Computed values

[r²SCAN] La₅Al₄ [C2/m]: states at the Fermi level = 0.65 per eV per atom
[r²SCAN] Ni2PtSi [P4/mmm]: states at the Fermi level = 0.37 per eV per atom
[r²SCAN] BaPt₂Ga₂ [P2₁/c]: states at the Fermi level per eV per atom of its element (Ba 5d) = 0.41, states at the Fermi level per eV per atom of its element (Pt 5d) = 0.19, states at the Fermi level per eV per atom of its element (Ga 4s) = 0.053, states at the Fermi level per eV per atom of its element (Ga 4p) = 0.40
[r²SCAN+rVV10] CsTlSnSe₃ [C2/m]: field gradient Vzz (Sn) = 10.5 ×10²¹ V/m², field gradient's asymmetry (Sn) = 0.82
[r²SCAN] Ag4SeS [Imma]: formation energy = -0.08 eV/atom
[r²SCAN] CuSbS [Pnma]: formation energy = -0.20 eV/atom
[r²SCAN] SrMn₂C₂ [I4/mmm]: interband ε2 (0.5 eV) = 17, interband ε2 (0.75 eV) = 13, interband ε2 (1 eV) = 13, interband ε2 (1.25 eV) = 14, interband ε2 (1.5 eV) = 9.9, interband ε2 (2 eV) = 11
[r²SCAN] Sc₄NiRh₂ [R-3m]: volume = 18.3 Å³/atom
[r²SCAN] Sc₅Ni₂Ge [I4/mcm]: nearest neighbours (Ni–Ni) = 2.55 Å, nearest neighbours (Sc–Ni) = 2.67 Å, nearest neighbours (Sc–Ge) = 2.94 Å
[r²SCAN] Li₆Sn₂O₇ [P-1]: hole mass (at 10° from [1−11]) = 2.0 m_e, hole mass (at 15° from [10−1]) = 4.2 m_e, hole mass (at 18° from [110]) = 8.1 m_e
[r²SCAN+rVV10] CaY₂Sb₂ [P4/mbm]: absorption of a small sphere in water (400 to 700 nm) = 13 μm²/μm³, absorption of a small sphere in water (700 to 1350 nm) = 6.2 μm²/μm³
[r²SCAN+rVV10] Tl3TiBr7 [Cm]: formation energy = -1.09 eV/atom
[r²SCAN+rVV10 shifted to the HSE06 gap] Cs3TbTm2Te6 [C2/m]: refractive index at long wavelengths = 2.47, electronic permittivity = 6.10, refractive index at 589 nm = 2.74, birefringence at long wavelengths = 0.103, birefringence at 589 nm = 0.189, onset of direct absorption at 1 per μm = 2.85 eV
[r²SCAN] Hf5Sn3N [P63/mcm]: nearest neighbours (Hf–N) = 2.34 Å, nearest neighbours (Hf–Hf) = 2.85 Å, nearest neighbours (Hf–Sn) = 2.91 Å
[r²SCAN] Zr3Ni12Al [P4/mmm]: field gradient Vzz (Al) = -0.25 ×10²¹ V/m², field gradient's asymmetry (Al) = 0.00, quadrupole coupling size (Al) = 0.903 MHz, highest NQR line (Al) = 0.271 MHz
[HSE] CaAcPH2 [Cmcm]: calculated least direct gap = 1.46 eV, calculated band gap with spin-orbit coupling = 1.30 eV, calculated least direct gap with spin-orbit coupling = 1.46 eV